Computed values

Formula & Case & Theory & Remark & Result \\
\hline
2H-MoSe₂ (space group P63/mmc) with V replacing 4.17% of the Mo atoms (6.7×10²⁰ cm⁻³) & non-SOC calculation, bulk layered phase, ordered array of charge-neutral dopants, undoped lattice constants from r2SCAN+rVV10 & HSE06 on r2SCAN+rVV10 geometries & this method missed its lab check; the sampled k-points may miss some valleys & Drude effective mass of the pure host with as many valence-band holes on a homogeneous negative background 0.884 mₑ; unscreened plasma energy of the undoped host at the same hole concentration with a jellium background 1.02 eV \\
InAlP2 (P-4m2) with S on 1.56% of the P sites (3.4×10²⁰ cm⁻³) & ordered alloy, periodic array of neutral dopants, at the undoped r2SCAN lattice, no spin-orbit coupling & LAK on r2SCAN geometries & the same calculation in HSE06 missed its lab check; the sampled k-points may miss some valleys & optical mass of the pristine host at the same free-electron density with compensating jellium 0.453 mₑ; bare plasma energy of the jellium-doped host at the same electron density 1.02 eV \\